Simulation summary

A Zr atom occupying a Si lattice site next to a S atom occupying an O lattice site in α-quartz O$_2$Si (net spin 1 μB at charge -1 and 0 μB at charge -2) was studied in DD-r2SCAN (remark: it has rearranged away from the named sites), where its configuration coordinate displacement ΔQ for the -1/-2 transition equals 10.57 amu^½ Å and its largest single-atom relaxation between charge states -1 and -2 equals 0.90 Å. Within DFT-PBEsol, the band of the symmetric C-H stretch of CH3 bonded to C (2 modes per cell) at the reacting site after the step Ru(dmbd)(CO)3 → Ru(dmbd)(CO)2* + CO* (dmbd = 2,3-dimethylbutadiene) on clean Mo(110) surface (1.1 nm² cell) (remark: the product may have lower forms) is found to have an average length of the bonds undergoing the stretching vibration of 1.106 Å.